Computed values

* Hf₃Zn₈Mg₂₄Li₄O₄₀ (P1): r²SCAN calculated bandgap 3.83 eV
* LiHf2N3 (C2/m): r²SCAN calculated bandgap 0.97 eV
* Ta₁₄HfUAg₁₆O₄₈ (R3): r²SCANh calculated bandgap 2.62 eV
* TaHf₂N₃ (I4/mmm): r²SCAN calculated bandgap 0.00 eV
* LiBa2Sr4CuZnSc4O10Te4 (C222): HSE06 calculated bandgap 2.92 eV
* Zn8B12O25 (Amm2): HSE06 calculated bandgap 4.96 eV
* In₂CaTe₂ (R-3m): HSE06 calculated bandgap 0.20 eV
* Pd₂RhCa₃Li₃ (P-62m): BEEF-vdW calculated bandgap 0.00 eV
* Hg₂TlKS₄ (I222): HSE06 calculated bandgap 2.32 eV
* K3Ba5Pt4Zn3C12P (P3m1): r²SCAN+rVV10 calculated bandgap 0.00 eV
* V₃GaO₉ (C2/c): G0W0 with spin-orbit coupling calculated bandgap 4.55 eV
* ZnSr₃Te₄ (P-42₁c): HSE06 calculated bandgap 2.35 eV
* Zn2SnGeAs4 (I-4): DD-r²SCANH with spin-orbit coupling calculated bandgap 0.70 eV
* Zn₁₅OsC₁₆O₄₈ (R-3): HSE06 calculated bandgap 2.62 eV
* RaAg2GeS4 (I-42m): HSE06 calculated bandgap 1.74 eV
* Al₄Tc₅Ge₆ (I4): r²SCAN calculated bandgap 0.00 eV
* Li2In4GaAlSb4Te4 (P-42m): G0W0 with spin-orbit coupling calculated bandgap 1.12 eV
* Bi₂BaTe₂O₁₂ (P-3): HSE06 calculated bandgap 2.89 eV
* LuAsO4 (I41/amd): HSE06 calculated bandgap 6.03 eV
* MoNb₂Na₂O₆ (C222₁): HSE06 calculated bandgap 1.97 eV
* Sc₂Cs₃Br₉ (P6₃/mmc): HSE06 calculated bandgap 4.34 eV
* BiYAsI₃ (P3): r²SCAN+rVV10 calculated bandgap 1.00 eV
* ReBe₃O₃N₂H (Pm): HSE06 calculated bandgap 1.89 eV
* CuLaI₄ (P4/nbm): DD-r²SCANH with spin-orbit coupling calculated bandgap 3.48 eV
* TaCa₂SbO₇ (P-4m2): HSE06 calculated bandgap 2.64 eV
* CaSrSiO₄ (Pnma): HSE06 calculated bandgap 5.30 eV
* Zr₃Gd₂Pb₃O₁₂ (Im-3m): r²SCAN calculated bandgap 2.20 eV
* Os₂ThP₂ (I4/mmm): r²SCAN+rVV10 calculated bandgap 0.00 eV
* α-AlLiO₂: HSE06 calculated bandgap 8.45 eV
* La₆Si₂O₃N₆ (P-1): HSE06 calculated bandgap 0.90 eV
* Fe₆Y₁₇SbO₃₆ (P1): r²SCANh calculated bandgap 2.46 eV
* MgIn2SeS3 (C2/m): HSE06 calculated bandgap 1.63 eV